Computed values

We ran r²SCAN on a neutral Ga vacancy (site 1 of 3) in Y4PtGa3 [P1] (32-atom cell, from the pure elements) and found that its formation energy is 2.32 eV.

When Sr2NiGe2 [C2/m] is calculated with HSE06, the density of states within about 0.2 eV of the Fermi energy is 0.506 states/eV per atom.

We ran HISS on a neutral tin-site vacancy in SnInNi3Se2 [R-3m] (cell size N_atoms = 28) and found that its density of states within about 0.4 eV of the Fermi energy is 0.305 states/eV per atom.

We ran rSCAN on a (001) slab of KCl3 (potassium trichloride) [P-1] (22.8 Å slab) and found that its valence band maximum below the vacuum level is 7.36 eV.

When an Al2Au2Sr(100) slab [P4/nmm] (6.7 Å slab) is calculated with WC (remark: doubtful), the density of states within about 0.2 eV of the Fermi energy is 0.486 states/eV per atom.

We ran r2SCAN+rVV10 on B19 IrW (remark: doubtful: it includes the strain energy of another functional's geometry) and found that its formation energy from the elements is -0.30 eV per atom.

We ran HSE06 on RhRuCa2O6 [C2/m] and found that its density of states within about 0.2 eV of the Fermi energy is 0.138 states/eV per atom, its spin polarisation in the vicinity of the Fermi level is -99.99 % and its maximum spin magnetic moment on a single atom is 1.303 μB.

We ran HSE06 on a Pd3Sb2(010) slab [Ibam] (21.7 Å slab) and found that its work function Φ is 4.56 eV.

When BiSn4In4Sb3 [P-43m] is calculated with HSEsol (remark: doubtful: it includes the strain energy of another functional's geometry), the mixing energy relative to InSnBi and InSnSb in the F-43m structure is -1.739 meV/atom.

We ran WC on a Cu5Ni(11-20) slab [P-3m1] (3.8 Å slab) (remark: doubtful) and found that its density of states within about 0.2 eV of the Fermi energy is 0.540 states/eV per atom.

When Nb6WPt [I4/mmm] is calculated with HSE06, the calculated energy gap is 0.00 eV.

When a Hf4C2AsS(11-20) slab [P-6m2] (8.4 Å slab) is calculated with HSE06, the calculated energy gap is 0.00 eV.